DFT results

the aluminum tin oxide Al₂SnO₅ (Pnnm) was studied in vdW-DF2, where its theoretical lowest direct bandgap equals 2.695 eV.

Pt3In7 (Im-3m) was studied in r2SCAN, where its theoretical band gap equals 0.0 eV.